Within GGA-PBEsol, the (11-20) surface of BaSrPtSi in R3m (8.5 Å film) is found to have a work function Φ of 2.63 eV.

A (100) surface slab of copper nickel oxide (CuNiO2) (thickness: approx. 7 Å, indexing: ordered cell, substitution: Li for outermost Cu) was studied in BEEF-vdW, where its average DOS within approximately ±0.2 eV of the Fermi level equals 0.450 states/eV per atom, its spin polarization near EF equals -74.94 % and its maximum site-projected spin moment equals 0.352 μB.